Ta₃Ir₂NiZnAl₂ in Amm2, no. 38
functional: GGA-PBEsol
formation energy: -0.52 eV atom⁻¹

TiP₄ in C2/m, no. 12
functional: r2SCAN meta-GGA
intrinsic resistivity at 300 K: 31.3 micro-ohm cm

B₅N₃PAs in Imm2, no. 44, under biaxial strain of +3% in the (100) plane
functional: HSE06 hybrid DFT
calculated minimum vertical band gap: 1.175 eV

SrSF in C2/m, no. 12
functional: DFT-LDA
vt (polycrystal): 2.805 km/s
θD^el: 352.5 K